{"formula": "TiPtSO₃", "sg": "Cm, monoclinic", "xc": "SevenNet-0 (machine-learned potential)", "remark": "doubtful: the cell and its end members may not have kept one structure", "mixing energy relative to TiPtO₄ and TiPtS₄ in the I41md structure [meV atom⁻¹]": 73.63}